Simulation summary

VASP (PBEsol with hybrid band edges) gives Nb-doped (10^20.65 cm⁻³) MoSe<sub>2</sub> alloyed with 10% WSe<sub>2</sub> and grown at 1100 °C with an anion share of 0.75 a base-10 logarithm of the hole concentration per cm³ of 20.65, an acceptor energy level of 0.146 eV, a log10 of the solubility limit in cm⁻³ of 20.77 and a μ − μ<sub>sat</sub> of -0.0809 eV.
r2SCAN predicts that BHf<sub>2</sub>Pb<sub>2</sub> [P-3m1] has a net magnetic moment μ of 0.0 μB per atom.
PBE gives Ac<sub>2</sub>Ir<sub>3</sub>Li [R-3m] an atomic volume of 20 A^3/atom.
VASP (PBE) gives the cation-first Si/GaAs heterostructure with GaAs at −1% strain (remark: positive if it keeps its carrier in the second material) a VBO of -0.304 eV and a CBO of -0.0499 eV.